| Formula | Symmetry | System | Functional | Remark | Result |
|---|---|---|---|---|---|
| NbIr | - | thin film exposing the (101) face, about 9 Å thick, with V for the outermost Nb | DFT (r2SCAN) | - | density of states N(E) averaged over approximately E_F ± 0.2 eV 0.791 states/eV per atom; DOS spin polarization near E_F 4.81 %; maximum spin magnetic moment on a single atom 1.711 Bohr magnetons |
| Sc2Co2Si | Immm | (100) face, 3.8 Å film | hybrid DFT (HSE06) | - | density of states N(E) averaged over approximately E_F ± 0.2 eV 0.583 states/eV per atom |
| Ag6Al | I4/mmm | (101) face, 8.7 Å film | DFT (PBEsol) | doubtful | density of states N(E) averaged over approximately E_F ± 0.2 eV 0.311 states/eV per atom |
| TiPt5 | - | (100) film, about 10 Å thick | hybrid DFT (HSE06) | - | density of states N(E) averaged over approximately E_F ± 0.2 eV 0.534 states/eV per atom |
| WMo3ReS10 | Cm | 2D form, 1 layer | r²SCAN+D3(BJ)-ATM | - | density of states N(E) averaged over approximately E_F ± 0.2 eV 0.241 states/eV per atom |
| Sc3Ga2N5 | - | (001) film, about 8 Å thick ({110} on the underlying cubic axes), with As for the outermost N | DFT (r2SCAN) | - | density of states N(E) averaged over approximately E_F ± 0.2 eV 0.257 states/eV per atom |
| Mn4NiAuN2 | P-6m2 | (11-20) surface, 7.0 Å film | DFT (r2SCAN) | - | density of states N(E) averaged over approximately E_F ± 0.2 eV 0.439 states/eV per atom; DOS spin polarization near E_F 13.25 %; maximum spin magnetic moment on a single atom 3.848 Bohr magnetons |
| TiPt | Pnma | (001) face, 10.9 Å film | DFT (r2SCAN) | - | density of states N(E) averaged over approximately E_F ± 0.2 eV 0.745 states/eV per atom |
| La3Pt2Ge4 | C2/m | - | DFT (r2SCAN) | - | density of states N(E) averaged over approximately E_F ± 0.2 eV 0.451 states/eV per atom |
| MgHf2C | R3m | (11-20) face, 4.9 Å film | DFT (PBEsol) | - | density of states N(E) averaged over approximately E_F ± 0.2 eV 0.997 states/eV per atom |
| rutile-type WO2 | - | (101) face, 9.4 Å film | DFT (PBEsol) | - | density of states N(E) averaged over approximately E_F ± 0.2 eV 0.190 states/eV per atom |
| LaYCu2 | Fm-3m | - | DFT (r2SCAN) | - | density of states N(E) averaged over approximately E_F ± 0.2 eV 0.691 states/eV per atom; ⟨v_F⟩ 4.360 10⁵ m/s |
| HfTa6Mo2 | C2/m | (100) surface, 9.8 Å film | DFT (PBEsol) | - | density of states N(E) averaged over approximately E_F ± 0.2 eV 1.093 states/eV per atom |
| Ti3VC2N2 | C2/m | - | r²SCAN+D3(BJ) | - | density of states N(E) averaged over approximately E_F ± 0.2 eV 0.453 states/eV per atom |
| NiCuAl2 | P4/mmm | - | DFT (PBEsol) | - | density of states N(E) averaged over approximately E_F ± 0.2 eV 0.235 states/eV per atom; ⟨v_F⟩ 8.980 10⁵ m/s |
| AuSn4 | - | thin film exposing the (010) face, about 12 Å thick, with Sb for the outermost Sn | DFT (r2SCAN) | doubtful | density of states N(E) averaged over approximately E_F ± 0.2 eV 0.588 states/eV per atom |
| RhNi2Te6 | P-31m | (10-10) face, 17.5 Å film | DFT (r2SCAN) | - | density of states N(E) averaged over approximately E_F ± 0.2 eV 0.498 states/eV per atom |
| KOsOCl4 | C2/m | 2D form, 2 layers | r²SCAN+D3(BJ) | - | density of states N(E) averaged over approximately E_F ± 0.2 eV 0.580 states/eV per atom |
| UHg2 | P6/mmm | (11-20) face, 12.7 Å film | DFT (r2SCAN) | - | density of states N(E) averaged over approximately E_F ± 0.2 eV 0.893 states/eV per atom; DOS spin polarization near E_F 17.59 %; maximum spin magnetic moment on a single atom 3.139 Bohr magnetons |
| Co5Pd | P-3m1 | (11-20) surface, 7.6 Å film | DFT (r2SCAN) | - | density of states N(E) averaged over approximately E_F ± 0.2 eV 0.781 states/eV per atom; DOS spin polarization near E_F -60.41 %; maximum spin magnetic moment on a single atom 2.130 Bohr magnetons |
| Pd3ZnIn2 | P4/mmm | - | mTASK | - | density of states N(E) averaged over approximately E_F ± 0.2 eV 0.308 states/eV per atom |
| MgHf2Ir3 | P4/mmm | (101) face, 9.0 Å film | hybrid DFT (HSE06) | - | density of states N(E) averaged over approximately E_F ± 0.2 eV 0.291 states/eV per atom |
| Co2Pd2Ni3 | Imm2 | (110) face, 10.4 Å film | SOGGA | - | density of states N(E) averaged over approximately E_F ± 0.2 eV 1.272 states/eV per atom; DOS spin polarization near E_F -78.55 %; maximum spin magnetic moment on a single atom 1.973 Bohr magnetons |
| Hf4NbN5 | I4/m | - | DFT (PBEsol) | - | density of states N(E) averaged over approximately E_F ± 0.2 eV 0.257 states/eV per atom; Hill shear modulus 169.6 GPa; Young's modulus (Voigt–Reuss–Hill average) 426.1 GPa; elastic constant C11 598.6 GPa; elastic constant C12 173.8 GPa; elastic constant C13 102.7 GPa |